Computed values

| Crystal | Symmetry | Method | Single-crystal elastic constant C13 [GPa] | Single-crystal elastic constant C33 [GPa] | Single-crystal elastic constant C44 [GPa] | ν_VRH | Longitudinal acoustic velocity (polycrystalline average) [km s⁻¹] | Transverse acoustic velocity vT in polycrystalline form [km s⁻¹] |
|---|---|---|---|---|---|---|---|---|
| ZnGa2SnN4 | I-42m | PBEsol | 135.9 | 241.3 | 121.5 | 0.286 | 6.607 | 3.615 |